Compound, Symmetry, System, Functional, Result
B6 Mg3 Ni20, Fm-3m, -, r²SCAN, ΔHf -0.3 eV per atom
phosphorus(III) oxide (P₂O₃), P2₁/c, -, HSE06, "calculated smallest direct band-gap energy Eg,dir 5.19 eV"
Al1 In2 Li1 Sb2 Te2, P-42₁m, -, r²SCAN+rVV10, ΔHf -0.5 eV per atom
Mg14 Si1 Te16, Cmm2, Agᵢ, r²SCAN+rVV10, net cell magnetic moment change ΔM for one added Ag atom 0.97 μ_B